According to SevenNet-0 (machine-learned potential), LaBiAl2O6 (Imm2) (ε_[100] = -3%, uniaxial) has a mean atomic volume of 11.1 Å^3/atom.

At the r²SCAN level, NaGaSe2 (I-42d) shows a mean atomic volume of 26.4 Å^3/atom.

At the r²SCAN level, BaMoSe4 (I4_1/a) shows a mean atomic volume of 32.5 Å^3/atom.

At the r²SCAN level, LaPdZnGe2 (I-4m2) (+2% (110) biaxial strain) shows a mean atomic volume of 19.8 Å^3/atom.

According to PET-OMat-S (machine-learned potential), CrCo2 (Immm) has a mean atomic volume of 10.7 Å^3/atom.

According to HISS, Ti3W5 (Cmmm) has a mean atomic volume of 15.7 Å^3/atom.

At the GGA-PBEsol level, Ti2AlC (R-3m) (-1% biaxial strain in the (11-20) plane) shows a mean atomic volume of 13.5 Å^3/atom.

According to PBEsol+D3(BJ), NaAuP2 (Cm) has a mean atomic volume of 20.8 Å^3/atom.

At the MACE-MPA-0 (machine-learned potential) level, Mg3InSc4Ni2 (Amm2) shows a mean atomic volume of 20.2 Å^3/atom.

According to GGA-PBEsol, TiNb2Ga (P4/mmm) has a mean atomic volume of 16.4 Å^3/atom.

At the GGA-PBEsol level, HfZrTaN3 (C2/c) shows a mean atomic volume of 11.2 Å^3/atom.

According to BEEF-vdW, YAu2Si2 (I4/mmm) has a mean atomic volume of 18.8 Å^3/atom.